Tl3CuF6 (space group R-3m) was studied in DFT-HSE06, where its theoretical band gap equals 1.75 eV.